Calculations on Mn₂SrO₃ in Cmc2₁ with r²SCAN+U yield a fraction of the positive contribution to thermal expansion canceled by modes with negative Grüneisen parameters at room temperature (r2SCAN+U) of 36 % and an αV/3 (r2SCAN+U, full QHA, 300 K) of 4.0 ppm/°C. With r²SCAN+U, we obtain for NbCr₂Y₄SbO₁₄ in C2/m a fraction of the positive contribution to thermal expansion canceled by modes with negative Grüneisen parameters at room temperature (r2SCAN+U) of 0.00 %. Calculations on TiPt₂O₆ in P2₁2₁2 with r²SCAN+U yield a fraction of the positive contribution to thermal expansion canceled by modes with negative Grüneisen parameters at room temperature (r2SCAN+U) of 0.00 % and an αV/3 (r2SCAN+U, full QHA, 300 K) of 5.1 ppm/°C. Calculations on Ti₂CuO₅ in C2/c with r²SCAN+U yield a fraction of the positive contribution to thermal expansion canceled by modes with negative Grüneisen parameters at room temperature (r2SCAN+U) of 0.00 % and an αV/3 (r2SCAN+U, full QHA, 300 K) of 7.1 ppm/°C. Calculations on Mo₂Tm₂O₇ in P1 with r²SCAN+U yield a fraction of the positive contribution to thermal expansion canceled by modes with negative Grüneisen parameters at room temperature (r2SCAN+U) of 36 % and an αV/3 (r2SCAN+U, full QHA, 300 K) of 3.1 ppm/°C. Calculations on TiRh₂MgO₆ in Pc with r²SCAN+U yield a fraction of the positive contribution to thermal expansion canceled by modes with negative Grüneisen parameters at room temperature (r2SCAN+U) of 1 % and an αV/3 (r2SCAN+U, full QHA, 300 K) of 6.0 ppm/°C.